With DFT-PBEsol, we obtain for Hf3V3Al6C10 [P-3m1] (-2.25% biaxial strain in the (0001) plane) a density of states within about 0.4 eV of the Fermi level of 0.235 states/eV per atom, an energy relative to the unstrained cell of 18.99 meV/atom and a mean in-plane stress, positive in tension of -12.62 GPa. With DFT-r2SCAN, we obtain for Fe13Co3 [P4/mmm] a density of states within about 0.4 eV of the Fermi level of 0.494 states/eV per atom, a spin polarisation near the Fermi level of -46.57 % and a largest spin moment on one atom of 2.772 μB.